When the point defect Ca_Si in elemental silicon-I is calculated with HSE06 (remark: a charge may not be stable; not converged with the cell's size; unreliable, as a larger cell changes the relaxation energy greatly), the Franck–Condon shift for hole capture at charge -1 is 0.22 eV and the ⟨ħω⟩ (h⁺ capture, initial q = -1) is 28 meV.

We ran r2SCAN on Mg on Si's site next to Si on C's site in 4H-SiC (P63mc) (on the quasi-cubic site of C and the quasi-cubic site of Si, net spin 1 μB at charge +1 and 0 μB at charge 0, in a metastable form at charge +1) (remark: one charge is never the lowest (negative U); such values missed their lab check) and found that its ΔE_rel at q = +1, initial geometry q = 0 is 0.18 eV, its Huang–Rhys factor in charge state +1, starting from the geometry of charge state 0 is 3.0, its effective phonon energy ħΩ in charge state +1, along the +1/0 configuration coordinate is 41 meV, its ΔE_rel at q = 0, initial geometry q = +1 is 0.21 eV, its Huang–Rhys factor in charge state 0, starting from the geometry of charge state +1 is 3.4 and its effective phonon energy ħΩ in charge state 0, along the +1/0 configuration coordinate is 46 meV.